gaseous Cr(CO)4(NCMe), name: (acetonitrile)tetracarbonylchromium
functional: B2GP-PLYP-D3(BJ)//ωB97X-D3(BJ)
remark: not checked against measurements; spin-contaminated
VDE of the anion after isomerisation: 1.42 eV

gaseous VCpF, name: (cyclopentadienyl)fluorovanadium
functional: ωB97M-V//ωB97X-D3(BJ)
remark: not checked against measurements; a ground state's spin is unsure; the ion is at best metastable
anion VDE: 0.21 eV